{"formula": "α-cristobalite SiO₂(101) slab bearing 4.9 single silanols (≡Si-OH) per square nanometer of surface", "case": "band of the Si-O stretch of O bonded to Hf and Si (mixed with the Hf-O stretch of O bonded to Hf and Si; the higher in wavenumber of 2 such; one mode per cell) at the reacting site after the step Hf-O-H* + SiMe3(NMe2) → Hf-O-SiMe3* + HNMe2 (earlier: HfCl4 binds at O-H and loses Cl as HCl, then H2O replaces the grafted group's Cl with OH, releasing HCl (three times)), 1.6 nm² cell", "xc": "r2SCAN+rVV10", "remark": "the product may have lower forms", "average length of the bonds undergoing the stretching vibration [Å]": 1.610, "k∥ (Cartesian, interatomic, along the bond) [eV/Å²]": 26.3, "relative contribution of the named vibration to the band [%]": 56}
{"formula": "m-HfO₂", "case": "La on the Hf site paired with Y on the Hf site, charge -1, spin 1/2, about C1 symmetry, nucleus: Hf with 7 O at 2.01 to 2.33 Å, 2.06 Å from the atom with the most spin", "xc": "HSE", "remark": "this charge is never the stable one", "spin-up minus spin-down electron count in the atom's Voronoi cell [electrons]": -0.015, "site-projected net spin of s character (PAW sphere) [electrons]": -0.001, "d contribution to the site's PAW-sphere spin magnetisation [electrons]": -0.015}
{"formula": "NiAl", "sg": "Pm3̄m", "case": "pair of substitutional Si on the Al site and off-centre substitutional O on the Ni site, CsCl type structure, 108-site supercell, 3.29 Å apart, on lattice sites 2.48 Å apart, sharing no host neighbours, O beside 4 Al and 1 Ni", "xc": "PBEsol on rescaled r2SCAN geometries", "remark": "not checked against measurements; may include binding to the vacancy beside O", "Eb (positive if bound) [eV]": -0.021}
{"formula": "gaseous Si(NMe2)3(OEt)", "case": "name: tris(dimethylamino)(ethoxy)silane", "xc": "G0W0@ωB97X-D3(BJ)//ωB97X-D3(BJ)", "binding energy of occupied level 1, counted from the highest, with levels of like energy grouped [eV]": 8.1, "binding energy of occupied level 2, counted from the highest, with levels of like energy grouped [eV]": 8.7, "binding energy of occupied level 3, counted from the highest, with levels of like energy grouped [eV]": 10.5, "binding energy of occupied level 4, counted from the highest, with levels of like energy grouped [eV]": 11.1, "binding energy of occupied level 5, counted from the highest, with levels of like energy grouped [eV]": 12.2, "binding energy of occupied level 6, counted from the highest, with levels of like energy grouped [eV]": 12.9}
{"formula": "adlayer of Cp on Al-terminated D023-ZrAl3(110)", "case": "2.45 nm² cell", "xc": "RPBE//rev-vdW-DF2", "remark": "not checked against measurements", "E_form per adsorbate (mean, 0.4 nm⁻², reference states CH₄(g), H₂(g)) [eV]": 6.13, "E_form per adsorbate (mean, 0.8 nm⁻², reference states CH₄(g), H₂(g)) [eV]": 6.14, "E_form per adsorbate (mean, 2.0 nm⁻², reference states CH₄(g), H₂(g)) [eV]": 6.26, "E_form per adsorbate (mean, 2.4 nm⁻², reference states CH₄(g), H₂(g)) [eV]": 6.37, "E_form per adsorbate (mean, 2.9 nm⁻², reference states CH₄(g), H₂(g)) [eV]": 6.45, "E_form per adsorbate (mean, 3.3 nm⁻², reference states CH₄(g), H₂(g)) [eV]": 6.59}
{"formula": "gas-phase protolysis Ti(N(CH3)2)3Cp + N2H4 → Ti(N(CH3)2)3(NH2NH) + CpH", "xc": "transition-state theory with Eckart tunneling on r2SCAN-D4//ωB97X-D3(BJ)", "remark": "the same calculation in ωB97M-V missed its lab check on rates; part of the path wasn't followed, so the barrier may be higher", "log10 k at 100 °C (high-pressure limit, k in cm³ molecule⁻¹ s⁻¹)": -22.2, "log10 k at 200 °C (high-pressure limit, k in cm³ molecule⁻¹ s⁻¹)": -20.7, "log10 k at 300 °C (high-pressure limit, k in cm³ molecule⁻¹ s⁻¹)": -19.6, "log10 k at 400 °C (high-pressure limit, k in cm³ molecule⁻¹ s⁻¹)": -18.9}
{"formula": "amorphous Ga-Zn oxide (Ga:Zn = 1:5)", "case": "O atom (bonded to 1 Ga and 3 Zn; 3.41 Å from the defect) at an O vacancy (charge 0; the missing O was bonded to 1 Ga and 3 Zn; nearest metals Ga at 1.5 Å, Zn at 1.6 Å, Zn at 2.7 Å, Zn at 2.8 Å and Zn at 3.1 Å)", "xc": "LAK on r2SCAN geometries", "remark": "such values missed their lab check; a learned potential made the glass", "C_Q (e²qQ/h) of ¹⁷O [MHz]": 1.65}
{"formula": "ordered Hf₀.₅Zr₀.₅O₂", "sg": "Pc", "case": "Fe on the Hf site, net spin 5 μB at charge +1 and 6 μB at charge 0", "xc": "HISS", "remark": "the same atoms are lower as another defect; the spin is unsure; the host itself traps this carrier about as well; this method missed its lab check", "(0/+) charge transition level above the VBM [eV]": 0.82, "(0/+) charge transition level below the CBM [eV]": 5.68}
{"formula": "underdense amorphous InGaZnO₄ of density 5.53 g/cm³", "case": "H atom (neighbours Ga at 1.54 Å (which has 3 O); nearest O at 2.62 and 2.73 Å) at interstitial H (charge -1; as H on metal; nearest metals Ga at 1.5 Å, Ga at 2.7 Å, Ga at 2.8 Å, Ga at 3.2 Å and Zn at 3.3 Å)", "xc": "r²SCAN", "remark": "such values missed their lab check, which had only other elements; a learned potential made the glass; usually not the lowest form at this charge; includes a lasting rearrangement of the glass", "²H C_Q [MHz]": 0.083, "ηQ": 0.06}
{"formula": "Ge vacancy near the GeO₂/Ge(001) interface", "case": "0.9 Å into the Ge from interface 1, at a site bonded to 2 Ge + 2 O", "xc": "HSE", "remark": "one site in one model; one charge is only metastable; includes a wider rearrangement of the stack; not converged with the cell's size; this method missed its lab check; includes rebonding", "vertical CTL (-3 → -2) referenced to the Ge VBM [eV]": 0.72, "E_rel (q: -3 → -2, after the vertical transition) [eV]": 0.20, "ΔQ (-2/-3) [amu^½ Å]": 16.3}
{"formula": "amorphous 5:1:6 indium-gallium-zinc oxide", "case": "14 O atoms (those within 4 Å of the defect) at an O vacancy holding one H (charge -1; as H on metal; the missing O was bonded to 4 Zn; nearest metals Zn at 1.8 Å, Zn at 1.9 Å, Zn at 2.1 Å, Zn at 2.1 Å and Ga at 3.5 Å)", "xc": "r²SCAN", "remark": "not checked against measurements; a learned potential made the glass; it may ionize in a larger cell; metals trap two of the electrons, and in HSE06 such forms are almost never as stable as charge +1; without the cell's charged background, about 0.2 eV higher per unit of positive charge", "average initial-state O 1s core-level binding energy shift relative to the same atoms in the defect-free structure [eV]": -0.16}
{"formula": "wurtzite GaN", "sg": "P63mc", "case": "Be on Ga's site next to a vacancy of Ga, charge -1, spin 3/2, about C1 symmetry, nucleus: Ga with 4 N at 1.93 to 1.96 Å, 4.75 Å from the atom with the most spin", "xc": "PBEsol on HSE06 geometries", "⁶⁹Ga quadrupole coupling constant [MHz]": 11.2, "spin-up minus spin-down electron count in the atom's Voronoi cell [electrons]": -0.001}
{"formula": "Pd monomer on Rh(111)", "xc": "GGA-PBEsol", "remark": "the same calculation in r2SCAN+rVV10 missed its lab check on metal adatoms", "adsorption energy relative to the free atom (negative = bound) [eV]": -3.717}
{"formula": "NbSi₂", "sg": "P6₂22", "case": "vacancy-mediated migration of Sb, on Si's site, paired with a vacancy of Si", "xc": "RPBE on r2SCAN geometries", "remark": "the same calculation in r2SCAN missed its lab check", "activation energy for diffusion with a frozen-in vacancy concentration [eV]": 0.51}
{"formula": "third transition state of the Si-Ge bond rupture mechanism in the wet etching of SiGe by aqueous HF₂⁻ (cluster model Si(OH)₃-Ge(GeH₃)₃)", "case": "3 further explicit waters, etchant at 1 mol/L, associative path; at this point: 3 H transfers", "xc": "B3LYP-D4/C-PCM", "Si–Ge_LG distance (LG: leaving group) [Å]": 4.033, "modulus of the imaginary frequency ωi [cm^-1]": 1352}
{"formula": "subsurface interstitial O under the ferromagnetic Ni(100) surface", "case": "1.8 O atoms/nm², most stable site 2.15 to 4.3 Å deep", "xc": "RPBE on rescaled rev-vdW-DF2 geometries", "remark": "the same calculation in rev-vdW-DF2 missed its lab check on pure metals", "E_abs(O) relative to gas-phase H₂O minus H₂ (negative = energetically favorable) [eV]": 3.03, "energy with respect to surface-adsorbed O [eV]": 2.99}
{"formula": "first transition state in the aqueous cleavage of the Si-O bond of Si(OSiH3)2(OH)-OH (a cluster model of SiO2) by HF with H3PO4", "case": "3 further explicit waters, etchant at 1 mol/L, its parts already together, associative path; at this point: Si-F forms and H transfer", "xc": "ωB97M-V/SMD//B3LYP-D4", "Si-O WBO (bond to leaving group)": 0.72, "IAO-derived charge of the silicon center [e]": 1.90, "leaving O atom charge (IAO) [e]": -0.87, "Wiberg bond order (WBO) of the forming silicon–fluorine bond": 0.21}
{"formula": "monoclinic ZrO2", "sg": "P21/c", "case": "C on O's site next to Si on Zr's site, charge +3, spin 1/2, on the O site with 3 Zr at a mean 2.09 Å, about C1 symmetry, nucleus: Zr with 7 O at 2.03 to 2.35 Å, 3.37 Å from the atom with the most spin", "xc": "DD-PBE0 on HSE06 geometries", "⁹¹Zr quadrupole coupling constant CQ [MHz]": -35.7, "spin-up minus spin-down electron count in the atom's Voronoi cell [electrons]": 0.010}
{"formula": "non-crystalline Ni₃Al", "case": "melt-quenched, begun with parallel moments, atoms at rest", "xc": "r2SCAN + Kubo-Greenwood on PBEsol geometries", "remark": "the same calculation in PBEsol missed its lab check on glasses; this functional tends to overestimate metals' moments; a learned potential made the glass", "spin-up residual resistivity, up being parallel to the initial moments [μΩ·cm]": 110, "residual resistivity of one spin channel alone, spin antiparallel to the starting moments [μΩ·cm]": 220}
{"formula": "uncovered (0001) face of ruthenium", "case": "Si atom (bonded to 2 H and 2 N) of intact adsorbed SiH2(NEt2)2, coverage 0.63 per nm²", "xc": "PBEsol ΔSCF on r2SCAN+rVV10 geometries", "remark": "its lab check passed, but had no case like this; at best metastable, as a reacted form is lower; a charge-transfer final state, so the main line may lie higher", "binding energy of the Si 2p3/2 photoemission line (zero at the Fermi level, calibrated using one measured line) [eV]": 100.97}
{"formula": "aqueous-phase reaction of HF with SiH₂(SiH₃)-SiH₃ (Si cluster model) that breaks the Si-Si bond", "case": "1 further explicit water, etchant at 1 mol/L, associative path", "xc": "r2SCAN-D4/SMD//B3LYP-D4", "remark": "this method missed its lab check", "ΔG‡ at 25 °C (maximum rise in G from the reactants or any prior minimum) [kJ mol⁻¹]": 149.6, "decadic logarithm of the Eyring–Polanyi rate per bond in s⁻¹ at 25 °C with etchant at 1 mol dm⁻³": -13.4}
{"formula": "β-phase Ga₂O₃ (010) facet with a hydroxyl layer of 5.8 terminally bound and 5.8 bridge-bonded OH per nm²", "case": "C atom (in C2H3O2; bonded to 3 H and C) of the adsorbed product of the step OH* + AcOH → OAc* + H2O, coverage 0.73 per nm²", "xc": "r2SCAN+rVV10", "remark": "the product may have lower forms", "C–H bond length [Å]": 1.09, "C–C bond length [Å]": 1.49, "vertical distance above the highest heavy atom of the adsorbate-free surface [Å]": 2.0}
{"formula": "W₂C", "sg": "P3̄1m", "case": "F diffusing interstitially, in the fastest direction, within the (001) plane, under 1 bar of F2, as if the solution stayed dilute and no compound formed", "xc": "r2SCAN + harmonic transition-state theory", "remark": "not checked against measurements; reaching this path from the most stable site may cost more", "log10 permeability in atoms/(m·s) at 100 °C": 0.9, "log10 permeability in atoms/(m·s) at 400 °C": 8.5, "log10 permeability in atoms/(m·s) at 800 °C": 12.1}
{"formula": "CH2CH2I adsorbed on Mo(110) precovered with 10.7 F per nm²", "case": "1.12 nm² cell", "xc": "optB88-vdW//rev-vdW-DF2", "remark": "the same calculation in rev-vdW-DF2 missed its lab check on clean surfaces; the layer rearranges into a higher form than its reference, and a lower one may exist; an adsorbed state may be short-lived; the layer has a lower arrangement that the search missed", "formation energy referenced to gas-phase CH₄, HI and H₂ [eV]": 0.66}
{"formula": "originally adsorbate-free Ge(100) with buckled dimer rows in p(2×2) order, with 1.6 I nm⁻² added by adsorption", "case": "removal of one surface atom as GeI(g), 1.28 nm² cell", "xc": "RPBE//r2SCAN+rVV10", "remark": "not checked against measurements; an upper bound", "removal energy at the easiest site found, with any ligands taken from the surface [eV]": 3.12}
{"formula": "clean (101̄0) surface of β-Si₃N₄", "case": "surface Si atom (bonded to 3 N, and to N of the adsorbate; 0.4 Å above the adsorbate-free surface's top heavy atom; Si-N 1.69 to 1.82 Å, Si-adsorbate N 1.72 Å) beside reacted Hf(NMe2)4 (split into C6H17HfN3 (on N and Si), H (on N) and C2H6N (on Si)), coverage 0.76 per nm²", "xc": "PBEsol ΔSCF on r2SCAN+rVV10 geometries", "remark": "its lab check passed, but had no case like this; other products may be lower", "Si 2p3/2 core ionization energy (relative to the vacuum level of the surface with no adsorbate, calibrated using one experimental peak) [eV]": 107.76, "Si 2p3/2 binding energy shift relative to the substrate peak [eV]": 0.49}
{"formula": "MgZn3Se4", "sg": "P-43m", "case": "Au on Mg's site, an ordered alloy", "xc": "HSE", "zero-phonon energy for electron capture at a centre of charge 0 [eV]": 1.73, "Franck-Condon shift dFC for capture of an electron by a center of charge 0 [eV]": 0.29, "mean phonon energy Eph for capture of an electron by the 0 charge state [meV]": 20, "Huang–Rhys factor S (lower bound, electron capture, q = 0)": 14.2, "configuration-coordinate crossing-point barrier for electron capture by the 0 charge state [eV]": 1.80, "free-to-bound emission peak (radiative electron capture, initial q = 0) [eV]": 1.44}
{"formula": "alpha-Al₂O₃", "sg": "R3̄c", "case": "Si on the Al site paired with Zn on the Al site, charge -1, spin 1/2, about C1 symmetry, nucleus: O with 1 Si at 1.74 Å and 3 Al at 1.89 to 2.08 Å, 1.74 Å from the atom with the most spin", "xc": "PBEsol on HSE06 geometries", "remark": "this charge is never the stable one", "isotropic ¹⁷O hyperfine constant A_iso [MHz]": -115, "axial component of the ¹⁷O hyperfine tensor, (A∥ − A_iso)/2 [MHz]": -7.17, "spin-up minus spin-down electron count in the atom's Voronoi cell [electrons]": 0.054}
{"formula": "amorphous In-Ga-Zn oxide (In:Ga:Zn = 2:1:3)", "case": "O atom (neighbours Ga at 1.87 Å (which has 4 O), Ga at 1.92 Å (4 O), Zn at 2.00 Å (4 O); 1.8 Å from the defect) at an O vacancy (charge +2; the missing O was bonded to 1 In, 1 Ga and 2 Zn; nearest metals Zn at 2.2 Å, Ga at 2.3 Å, Zn at 2.4 Å, In at 2.6 Å and Zn at 3.4 Å)", "xc": "LAK on r2SCAN geometries", "remark": "such values missed their lab check; a learned potential made the glass; the sign means little, as η is near 1", "C_Q (e²qQ/h) of ¹⁷O [MHz]": 2.79, "ηQ": 0.94}
{"formula": "a shorted capacitor of polar (Pca21) Hf0.5Zr0.5O2 (111) between Ru(0001) electrodes", "case": "6 cation planes thick, ordered alloy, hcp Ru strained to fit the film, abrupt single-domain model, polarization counted from cubic fluorite, with Zr in place of all the outermost cations at its top interface, at the top electrode", "xc": "PBEsol on r2SCAN+rVV10 geometries", "remark": "the same calculation in r2SCAN+rVV10 missed its lab check; includes any change in the interface's bonding", "n-type SBH difference between polarization states (away from minus toward the electrode) [eV]": -0.25}
{"formula": "Mo₃Si", "sg": "Pm3̄n", "case": "chlorine trapped by the silicon vacancy, Cl next to 12 Mo, including the vacancy's formation, Cl taken from HCl with release of H2, removed Si referred to the pure element", "xc": "PBEsol on rescaled r2SCAN geometries", "remark": "not checked against measurements", "energy of solution ΔE_sol (ZPE not included) [eV]": 5.77, "zero-point-corrected dissolution energy (zero-point term from r²SCAN) [eV]": 5.75}
{"formula": "Al(CH₃)₂ on Al/Co-terminated CoAl(110) in the presence of preadsorbed CO (6.6 × 10¹⁴ cm⁻²)", "case": "0.91 nm² cell", "xc": "rev-vdW-DF2", "remark": "this method missed its lab check on clean surfaces", "energy of formation from Al(s), CH₄(g) and H₂(g) [eV]": -0.20}